First-principles data

Formula & Symmetry & System & Method & Remark & Result \\
\hline
tetragonal Co$_2$CaGeP & No. 107 & - & r2SCAN+SOC & - & orbital moment μ$_L$ of Co with magnetisation parallel to [1 $\bar{1}$ 0] 0.030 μB; orbital moment μ$_L$ of Co with magnetisation parallel to [110] 0.021 μB \\
SrCaCuAu & Amm2 & 197Au Mössbauer spectrum & DFT-r2SCAN & - & Mössbauer quadrupole splitting of gold 2.22 mm/s; main component V$_{zz}$ of the EFG tensor at Au 20.9 ×10²¹ V/m²; quadrupole asymmetry parameter for gold 0.06 \\
Ba4CuAu & P21/c & 197Au Mössbauer spectrum & DFT-r2SCAN & - & Mössbauer quadrupole splitting of gold -0.50 mm/s; main component V$_{zz}$ of the EFG tensor at Au -4.61 ×10²¹ V/m²; quadrupole asymmetry parameter for gold 0.44 \\
orthorhombic Cu$_2$SiS$_3$ & No. 36 & substitutional Mn impurity at the Cu site ($\mathrm{Mn_{Cu}}$), in the growth limit that most favours this defect & r2SCAN with HSE06 band edges & further charges may be stable & ΔE$_f$(q = +1) with the Fermi energy at the VBM -0.10 eV \\
GdPdAuSi2 & I-4m2 & - & DFT-r2SCAN & - & main component V$_{zz}$ of the EFG tensor at Gd 0.88 ×10²¹ V/m²; unsigned quadrupole coupling constant (QCC) of Gd 27.0 MHz; highest-frequency Gd NQR line 13.5 MHz; main component V$_{zz}$ of the EFG tensor at Pd -0.86 ×10²¹ V/m² \\
triclinic ReLa$_6$Cl$_{10}$ & No. 1 & - & r2SCAN+rVV10 & - & Cl 3p PDOS per atom integrated over occupied states 5.4; DOS-weighted average of E − E$_{VBM}$ over occupied Cl 3p states -5.57 eV \\
rhombohedral manganese & No. 161 & - & r2SCAN+SOC & - & magnetocrystalline anisotropy constant 0.085 MJ/m³; magnetic anisotropy ΔE 0.0076 meV per magnetic atom \\
tetragonal CuCaN & No. 131 & valence-band holes & HSE06+SOC & - & Seebeck coefficient at 600 K and a carrier concentration of 1e+18 cm⁻³ 808 μV K⁻¹; Seebeck coefficient at 600 K and a carrier concentration of 1e+19 cm⁻³ 610 μV K⁻¹; Seebeck coefficient at 600 K and a carrier concentration of 1e+20 cm⁻³ 412 μV K⁻¹; Seebeck coefficient at 600 K and a carrier concentration of 1e+21 cm⁻³ 219 μV K⁻¹ \\
NbO(AsO4) & P4/n & Cl on O's site, site 2c at 0.25 0.25 0.73, in the growth that favours it most & r2SCAN with HSE06 band edges & further charges may be stable & defect formation energy E^f for a mid-gap Fermi level 0.87 eV \\
10H-ZnS & P63mc & electrons & HSE06+SOC & - & Seebeck coefficient at room temperature and a carrier concentration of 1e+18 cm⁻³ -289 μV K⁻¹; Seebeck coefficient at room temperature and a carrier concentration of 1e+19 cm⁻³ -116 μV K⁻¹ \\
MnGa2AsO8 & Cmmm & - & DFT-r2SCAN & - & spin-wave stiffness 188 meV Å²; exchange stiffness parameter 1.5 pJ/m \\
rhombohedral indium gallium zinc oxide & No. 160 & substitutional W impurity at the Ga site ($\mathrm{W_{Ga}}$) & r2SCAN with HSE06 band edges & further charges may be stable & trap depth E$_c$ − E$_t$ (2+/3+) 0.74 eV \\
Rh2FeSb & I4/mmm & - & r2SCAN+SOC & - & magnetocrystalline anisotropy constant 0.0077 MJ/m³; magnetic anisotropy ΔE 0.0029 meV per magnetic atom \\
matlockite-type bismuth oxychloride & - & substitutional Pb impurity at the Bi site ($\mathrm{Pb_{Bi}}$) & r2SCAN+rVV10 with HSE06 band edges & - & trap depth E$_c$ − E$_t$ (0/+) 2.77 eV \\
cubic thallium dodecahydro-closo-dodecaborate & No. 202 & at T = 300 K & DFT-r2SCAN & - & upper cut-off frequency enclosing 50% of the integrated spectral thermal conductivity κ(ω) for 100 nm grains 24 1/cm; upper cut-off frequency enclosing 90% of the integrated spectral thermal conductivity κ(ω) for 100 nm grains 66 1/cm \\
Cs2PdH4 & P42/mnm & holes & HSE06+SOC & The holes are so heavy that they may hop rather than move in bands, which the calculation assumes & Seebeck coefficient at 600 K and a carrier concentration of 1e+18 cm⁻³ 858 μV K⁻¹; Seebeck coefficient at 600 K and a carrier concentration of 1e+19 cm⁻³ 660 μV K⁻¹; Seebeck coefficient at 600 K and a carrier concentration of 1e+20 cm⁻³ 461 μV K⁻¹; Seebeck coefficient at 600 K and a carrier concentration of 1e+21 cm⁻³ 262 μV K⁻¹ \\